Simulation summary

Crystal  Symmetry  Case  Method  Remark  E − E(Pm order, 50% unlike pairs) [meV atom⁻¹]
Sn₄S₅Se₃  Pm, monoclinic  Pm order with 33% unlike pairs  MACE-MPA-0+D3(BJ) (machine-learned potential)  -  8.780
Mo₄S₅Se₃  Pm, monoclinic  Pm order with 25% unlike pairs  rVV10  doubtful: it includes the strain energy of another functional's geometry  4.993